Computed values

compound & symmetry & functional & result \\
\hline
YNi2B2 & I4/mmm & GGA-PBE & ρ 6.63 g/cm^3; E_hull (compound itself excluded from the hull) 119 meV per atom; cohesive energy per atom 5.69 eV per atom; density of states at the Fermi level 0.86 per eV per atom \\
LaFeN2 & I-42d & r²SCAN & ρ 6.46 g/cm^3; cohesive energy per atom 5.31 eV per atom \\
VMoB3 & Cmcm & r²SCAN & ρ 6.76 g/cm^3; E_hull (compound itself excluded from the hull) 16 meV per atom; cohesive energy per atom 6.43 eV per atom; density of states at the Fermi level 0.38 per eV per atom \\
NaMgCoH6 & P3m1 & r²SCAN & ρ 1.64 g/cm^3; cohesive energy per atom 2.60 eV per atom \\